With rev-vdW-DF2//r²SCAN+rVV10, we obtain for the reaction In* + CH3CN(g) → In(CH3CN)* at a top In atom (originally bonded to 6 F) on InF3 (01-12) (1.17 nm² slab cell) (remark: not checked against measurements) a ΔE_rxn for the ligand-uptake step of -0.80 eV. With rev-vdW-DF2, we obtain for the band of the rock of CH3 bonded to C (mixed with the C-C stretch of CH3 bonded to C; wag of CH2 bonded to C and three Mo; the 3rd highest in wavenumber of 5 such; one mode per cell) at the reacting site after the step ZnEt2 → ZnEt* + Et* on adsorbate-free Mo(110) (1.1 nm² per periodic cell) (remark: such values missed their lab check in r2SCAN+rVV10; the product may have lower forms) a harmonic vibrational frequency of 1018 1/cm. Calculations on an O atom (bonded to 3 In and 1 Zn; to 3 In without the defect; 2.37 Å from the defect) at an O vacancy holding one H (charge +1; as H on metal; the missing O was bonded to 2 In and 1 Zn; nearest metals Zn at 1.8 Å, In at 2.1 Å, In at 2.6 Å, In at 3.7 Å and Zn at 3.8 Å) in amorphous In-Zn oxide (In:Zn = 2:1) with r2SCAN (remark: such values missed their lab check; a learned potential made the glass; includes a lasting rearrangement of the glass; the sign means little, as η is near 1) yield a NQCC C_Q for ¹⁷O of -4.00 MHz and a quadrupolar asymmetry parameter ηQ of 0.93. With r2SCAN, we obtain for a pair made of a native Ga interstitial and substitutional Ca on the Ga site in hexagonal GaN (q = 0) (remark: such values missed their lab check) an initial-state N 1s BE shift vs. pristine bulk (one atom, 0.2 Å from defect center) of 0.14 eV, an initial-state N 1s BE shift vs. pristine bulk (one atom, 3.0 Å from defect center) of -0.46 eV, an initial-state N 1s BE shift vs. pristine bulk (one atom, 3.1 Å from defect center) of 0.68 eV, an initial-state N 1s BE shift vs. pristine bulk (one atom, 3.2 Å from defect center) of -0.21 eV, a nitrogen 1s initial-state core-level shift (CLS) in binding energy with respect to the pristine crystal, for the one atom with the lower value among 2 inequivalent types 3.5 Å from the center of the defect of -1.02 eV and an initial-state ΔEB(N 1s) w.r.t. perfect crystal (one atom at r = 3.5 Å from defect center, higher-valued of 2 site types at this r) of -0.92 eV. Calculations on Pt in an interstitial position in 4H-SiC (4H polytype, charge +1, spin 1/2, about C1 symmetry, nucleus: Si with 3 C at 1.79 to 2.03 Å and 1 Pt at 2.14 Å, 2.95 Å from the atom with the most spin) with PBEsol on HSE06 geometries (remark: the isotropic part lacks core polarization) yield an isotropic hyperfine interaction with the ²⁹Si nucleus of -46.4 MHz and a silicon-29 dipolar hyperfine coupling constant (A∥ − A_iso)/2 of -2.84 MHz. With r2SCAN, we obtain for AlN:Tl (P63mc, [Tl] = 1.3×10²¹ cm⁻³, 2.78% of Al sites) (periodic dopants in the neutral charge state, lattice vectors of the r2SCAN-relaxed undoped host) (remark: not checked against measurements) an average linear lattice expansion if the cell were free to relax of 0.522 %, a c-axis lattice strain upon cell relaxation of 0.659 %, an eigenstrain perpendicular to the c axis of 0.454 %, a Δa/a per unit doping concentration of 3.91 Å³ and a calculated band gap change due to dopant-induced lattice strain alone of -0.133 eV. With HSE06, we obtain for a pair made of substitutional P on the Si site and substitutional B on the Si site in alpha-quartz SiO2 (P3221) (total spin moment of 0 μB in the 0 charge state and 1 μB in the -1 charge state, with a metastable structure in the 0 charge state) (remark: one charge is never the lowest (negative U); such values missed their lab check) a Franck–Condon shift dFC in charge state 0, from the geometry of charge state -1 of 3.68 eV, a dimensionless Huang–Rhys coupling constant S for the defect relaxing in charge state 0 from its charge -1 geometry of 84, an effective harmonic phonon energy of the q = 0 potential energy curve in the 0/-1 configuration coordinate diagram of 41 meV, an effective harmonic phonon energy of the q = -1 potential energy curve in the 0/-1 configuration coordinate diagram of 43 meV and an emission linewidth at 0 K for hole capture by the -1 charge state of 0.85 eV. Calculations on a substitutional Cl dopant in diamond (C) (M_tot = 3 μ_B at q = 0, M_tot = 2 μ_B at q = -1) with r2SCAN (remark: the spin is unsure; such barriers missed their lab check, and real ones can be far lower) yield a non-radiative electron-capture barrier by Marcus theory, starting from charge state 0 of 0.17 eV.